First-principles data

Crystal, Case, Method, Remark, Result
the gas-phase silylation AlH(CH3)2 + Si2H6 → Al(SiH3)(CH3)2 + SiH4, -, CCSD(T)//ωB97X-D3(BJ), not checked against measurements, "enthalpy of activation at 298 K (singlet pathway, from separated reactants) 70.7 kJ mol⁻¹"
conversion of WO2Cl2 and SiH3N(CH3)2 into WO2(N(CH3)2)Cl and SiH3Cl by ligand exchange in the vapor phase, -, PW6B95-D3(BJ)//ωB97X-D3(BJ), not checked against measurements, "enthalpy of activation at 298 K (singlet pathway, from separated reactants) 8.3 kJ mol⁻¹"
the gas-phase reaction AlH3 + H2S → AlH2(SH) + H2, -, r2SCAN-D4//PBE0-D3(BJ), not checked against measurements; the barrier from the reactants' complex may be much higher, "one-step enthalpic barrier at 298 K, measured from the isolated reactants -28.1 kJ mol⁻¹"
the gas-phase reaction GeCl3(NHEt) → GeHCl3 + HN=CHMe, -, ωB97M-V//PBE0-D3(BJ), not checked against measurements, "ΔH^‡(298 K), single step 282.8 kJ mol⁻¹; ΔG^‡ for one step at 298 K, 1 bar 285 kJ mol⁻¹; ΔG^‡ for one step at 500 K, 1 bar 285 kJ mol⁻¹; ΔG^‡ for one step at 700 K, 1 bar 286 kJ mol⁻¹"
gas-phase protolysis Cu(acac)2 + HCl → Cu(acac)Cl + Hacac, "Hacac: acetylacetone (enol), acac: acetylacetonate", PBE0-D3(BJ)//ωB97X-D3(BJ), the same calculation in ωB97M-V missed its lab check on activation energies, enthalpy barrier at 298 K with respect to the free reactants on the doublet potential energy surface 22.7 kJ mol⁻¹
gas-phase reaction Hf(N(CH3)2)3Cp + Si(NH2)4 → Hf(NHSi(NH2)3)(N(CH3)2)3 + CpH, second reactant: a molecular model of an amino group; surface modeled: silicon nitride, r2SCAN-D4//ωB97X-D3(BJ), "not checked against measurements; another of the model's groups binds in the highest saddle, which may lie too low", "enthalpy of activation at 298 K (singlet pathway, from separated reactants) 53.7 kJ mol⁻¹"
the gas-phase reaction BCl2(OiPr) → BCl2(OH) + propene, -, PBE0-D3(BJ), not checked against measurements, "ΔH^‡(298 K), single step 221.4 kJ mol⁻¹; one-step activation entropy at 298 K and 1 bar 11 J/(mol K)"
gas-phase reaction Hf(vinyl)(OMe)3 → HfH(OMe)3 + C2H2, -, PBE0-D3(BJ), not checked against measurements, "ΔH^‡(298 K), single step 208.8 kJ mol⁻¹; one-step activation entropy at 298 K and 1 bar -3 J/(mol K)"
the gas-phase reaction W(NtBu)2H(NMe2) → W(NtBu)2 + HNMe2, -, CCSD(T)//PBE0-D3(BJ), not checked against measurements; the saddle lies below the separated products, "ΔH^‡(298 K), single step 209.3 kJ mol⁻¹"
gas-phase reaction CH2C(OH)CHCO → CH2CCCO + H2O, -, PBE0-D3(BJ), the same calculation in ωB97M-V missed its lab check on main-group barriers, "ΔH‡_298 (single step) 253.2 kJ mol⁻¹; ΔS‡(298 K, 1 bar), single step 6 J/(mol K)"
gas-phase reaction CH3CH2SH + Si(OCH3)(OSiH3)3 → CH3OH + Si(OSiH3)3(SCH2CH3), second reactant: a molecular model of a methoxy group; surface modeled: silica, r2SCAN-D4//ωB97X-D3(BJ), not checked against measurements, "enthalpy of activation at 298 K (singlet pathway, from separated reactants) 106.7 kJ mol⁻¹"
metathesis reaction SiH2I2 + SiH2Cl2 → SiHClI2 + SiH3Cl in the gas phase, -, PBE0-D3(BJ)//ωB97X-D3(BJ), not checked against measurements, "enthalpy of activation at 298 K (singlet pathway, from separated reactants) 152.0 kJ mol⁻¹"
gas-phase reaction Hf(MeCp)2(CH3)2 + SiH3OH → Hf(OSiH3)(MeCp)(CH3)2 + MeCpH, "second reactant: a molecular model of a lone silanol, in its smallest model; surface modeled: silica; MeCpH: 1-methylcyclopentadiene", r2SCAN-D4//ωB97X-D3(BJ), "not checked against measurements; part of the path wasn't followed, so the barrier may be higher", "enthalpy of activation at 298 K (singlet pathway, from separated reactants) 43.6 kJ mol⁻¹"
abstraction reaction MoCl4 + CH3 → MoCl3 + CH3Cl in the gas phase, -, PW6B95-D3(BJ)//ωB97X-D3(BJ), the same calculation in ωB97M-V missed its lab check on activation energies, 298 K activation enthalpy along the spin-quartet route from the free reactants 26.2 kJ mol⁻¹
gas-phase abstraction pathway from SiH2I2 + Cl to SiHI2 + HCl, -, PBE0-D3(BJ)//ωB97X-D3(BJ), the same calculation in ωB97M-V missed its lab check on activation energies; a lower saddle may exist, enthalpy barrier at 298 K with respect to the free reactants on the doublet potential energy surface -10.2 kJ mol⁻¹
gas-phase reaction GeH3(NEt2) → GeH4 + EtN=CHMe, -, r2SCAN-D4//PBE0-D3(BJ), not checked against measurements, "ΔH^‡(298 K), single step 290.0 kJ mol⁻¹"